Computed values

Q: What does r²SCAN give for an O atom (bonded to 2 Ga and 1 Zn; 3.15 Å from the defect) at interstitial H (charge -1; as H on metal; nearest metals Ga at 1.6 Å, Zn at 1.8 Å, Zn at 2.9 Å, Zn at 3.2 Å and Zn at 3.3 Å) in non-crystalline InGaZnO$_4$ (remark: not checked against measurements; a learned potential made the glass; the structure isn't a minimum in HSE06; usually not the lowest form at this charge; without the cell's charged background, about 0.2 eV higher per unit of positive charge; with the core hole its sign may differ)?
A: The initial-state chemical shift of the O 1s binding energy from its mean in the defect-free film is -0.32 eV and the initial-state chemical shift of the O 1s XPS binding energy from the same atom's defect-free value is -0.04 eV.